Simulation summary

When H interstitial in amorphous In-Sn-Zn-O (In:Sn:Zn = 4:1:1) (q = -1, H–In = 1.84 and 2.03 Å, nearest O at 2.45 Å from H) is calculated with r²SCAN (remark: a learned potential made the glass; this method's wavenumbers just missed their lab check), the highest harmonic wavenumber of H is 1532 cm-1 and the Bader charge of H is -0.44 e. We ran r²SCAN on a substitutional H on an O site in amorphous tin zinc oxide (Sn/Zn = 1/1) (total charge +1, r(Sn–H) = 1.69 Å, r(H···O) = 2.27 Å to the nearest O) (remark: a learned potential made the glass; this method's wavenumbers just missed their lab check) and found that its highest harmonic wavenumber of H is 1978 cm-1 and its Bader charge of H is -0.32 e. We ran r²SCAN on H_O (one H on an O site) in amorphous In-Ga-Sn oxide with In:Ga:Sn = 1:1:1 (charge +1, with H bonded to Ga at 1.64 Å, In at 2.30 Å, Sn at 2.32 Å, and 2.40 Å from the nearest O) (remark: a learned potential made the glass; this method's wavenumbers just missed their lab check) and found that its highest harmonic wavenumber of H is 1643 cm-1 and its Bader charge of H is -0.50 e. We ran r²SCAN on interstitial H in amorphous In2O3 (in cells of 150 atoms) (q = -1, H–In = 1.94 and 2.06 Å, nearest O at 2.47 Å from H) (remark: a learned potential made the glass; this method's wavenumbers just missed their lab check) and found that its highest harmonic wavenumber of H is 1288 cm-1 and its Bader charge of H is -0.47 e. We ran r²SCAN on H interstitial in amorphous In-Sn-Zn-O (In:Sn:Zn = 3:1:2) (q = -1, H–In = 1.83 and 2.31 Å, nearest O at 2.44 Å from H) (remark: a learned potential made the glass; this method's wavenumbers just missed their lab check) and found that its highest harmonic wavenumber of H is 1438 cm-1 and its Bader charge of H is -0.44 e. When H_O (one H on an O site) in amorphous In-W-Zn oxide with In:W:Zn = 3:1:2 (charge -1, H coordinated by Zn at 1.81 Å and In at 1.94 Å, nearest-neighbour O of H at 2.48 Å) is calculated with r²SCAN (remark: a learned potential made the glass; this method's wavenumbers just missed their lab check), the highest harmonic wavenumber of H is 1145 cm-1 and the Bader charge of H is -0.47 e.